Simulation summary

Crystal & Space group & System & Theory & Mean density of states in a window of roughly ±0.2 eV centred on E$_{F}$ [states/eV per atom] \\
\hline
Pt5Cu & Cmmm & on the lattice of Pt5Au & WC & 1.132 \\